First-principles data

r2SCAN predicts that RbGa(HPO3)2 [P63mc] has a heat of formation of -1.9 eV atom⁻¹.
r2SCAN predicts that MoRh2Ba3O9 [P63/mmc, #194] has a heat of formation of -2.3 eV atom⁻¹.